Simulation summary

a free-standing (101) film of 6 cation layers cut from tetragonal (P42/nmc) ZrO2, indexed on a 3.6 × 3.6 × 5.2 Å cell, bare, doped with 1 Al for Zr and 1 F for O per 45 Å² cell, dopants in the outermost cation layer
functional: r2SCAN on r2SCAN+rVV10 geometries
remark: not checked against measurements
solution energy per Al, taking up corundum and HF and giving off monoclinic ZrO2 and H2O: -0.856 eV per Al
dopant-induced shift in the vacuum-level step ΔE_vac (dopant side minus far side): 0.11 eV